According to PBEsol, P_Te in ordered PbSe0.75Te0.25 [P4/mmm] (substitution level 1/4) has an energy of substitution of 1.14 eV. According to SOGGA, Ga_Zn in ZnPdTi2 [F-43m] (substitution level 1/8) (remark: doubtful: it includes the strain energy of another functional's geometry) has an energy of substitution of -0.62 eV. At the HSE06 level, O_N (next to 6 Zr) in ordered Hf0.25Zr0.75N [P4/mmm] (substitution level 1/16) shows an energy of substitution of -1.24 eV. At the r²SCAN+D3(BJ) level, Al_B in a sheet of AgBSe2 (substitution level 1/8) (remark: doubtful: it includes the strain energy of another functional's geometry) shows an energy of substitution of -1.66 eV. At the r2SCAN level, Ga_In (7-fold site) in In7Au2Sr3 [C2/m] (substitution level 1/21) shows an energy of substitution of 0.12 eV. At the MACE-MPA-0 (machine-learned potential) level, As_Sn in ordered Ta0.5Nb0.5Sn2 [I4/mcm] (substitution level 1/16) shows an energy of substitution of -0.11 eV. According to HSE06, Sb_S in stannite ZnCu2SiS4 [I-42m] (substitution level 1/16) (remark: doubtful: it includes the strain energy of another functional's geometry) has an energy of substitution of 2.63 eV. According to BLYP, Bi_Nb in palmierite-type Nb2Ba3O8 (substitution level 1/4) (remark: doubtful: it includes the strain energy of another functional's geometry) has an energy of substitution of 7.99 eV. At the r²SCAN+rVV10 level, Ni_Hf in hexagonal HfB2 (substitution level 1/8) shows an energy of substitution of 4.78 eV. At the TM level, Cu_Ta in wolframite TaInO4 (substitution level 1/4) (remark: doubtful: it includes the strain energy of another functional's geometry) shows an energy of substitution of 11.85 eV. According to HSE06, Al_Si in TiZnSiO5 [Cc] (substitution level 1/4) has an energy of substitution of 2.54 eV. At the optB88-vdW level, Si substituting for Sb in Ag3SbTe4 [Pmn21] (1 in 4) (remark: doubtful: it includes the strain energy of another functional's geometry) shows an energy of substitution of -0.43 eV. According to PBEsol, Nb_Ta in Pd6VTa [P4/mmm] (substitution level 1/4) has an energy of substitution of 0.28 eV. At the PBEsol level, Pb_Al in Al2CuCoRh2Ti2 [P-4m2] (substitution level 1/8) shows an energy of substitution of 2.23 eV. According to vdW-DF2, Cd_Zn in ZnPdF6 [R-3] (substitution level 1/4) has an energy of substitution of 0.60 eV. According to vdW-DF2, Ga substituting for Zn in Ti3WZn2 [P4/mmm] (1 in 8) (remark: doubtful: it includes the strain energy of another functional's geometry) has an energy of substitution of -0.24 eV. At the r²SCAN+D3(BJ)-ATM level, Ge substituting for Sb in Cs2Ba3Cu2Sb2S10 [P-1] (1 in 4) shows an energy of substitution of 0.55 eV. According to PBEsol, Bi_Ru in four-layer hexagonal RuBaO3 (substitution level 1/8) has an energy of substitution of 0.95 eV. At the r²SCAN+rVV10 level, Li_Cu in Cu2LaSb2Se2O4 [I4/mmm] (substitution level 1/8) shows an energy of substitution of -1.44 eV. According to WC, Si substituting for In in InGa3P3Sb [Pm] (1 in 4) (remark: doubtful: it includes the strain energy of another functional's geometry) has an energy of substitution of 0.36 eV. At the PET-MAD-S 1.6 (machine-learned potential) level, Hf_Nb in L12 Ru3Nb [Pm-3m] (substitution level 1/8) shows an energy of substitution of -0.33 eV. At the PBEsol level, Ir_Fe (3-fold site) in BiSnFe2O6 [R3] (substitution level 1/8) (remark: not the ground state) shows an energy of substitution of 1.54 eV. At the r2SCAN level, Al_Zn in ZnCa [R-3m] (substitution level 1/14) shows an energy of substitution of 0.00 eV. According to r²SCAN+SOC, N substituting for B in α-MoB2 [P6/mmm] (1 in 16) has an energy of substitution of 2.04 eV.